[rVV10] Zn2HgP6F6 (space group C2/m): electron band mass = 0.18 m₀
[DFT-PBEsol] Li2HgGeS2Se2 (space group Fmm2), +2% biaxial strain in (001), no Poisson relaxation: electron band mass = 0.16 m₀
[DFT (LDA)] C12H32N2Se9 (space group C2): electron band mass = 4.39 m₀
[MGGAC] Mg2HfZrN4 (space group P2/m) (remark: doubtful): electron band mass = 0.38 m₀
[TASK] rock-salt AlN: electron band mass = 0.33 m₀
[BLYP] Ba2Sc2S5 (space group Ima2), in the Ba2Lu2S5 lattice: electron band mass = 0.50 m₀
[DFT-r2SCAN] CdMg2S2Se (space group R3m): electron band mass = 0.21 m₀
[DFT-PBEsol] Sn3Si2GeN8 (space group Cm): electron band mass = 0.25 m₀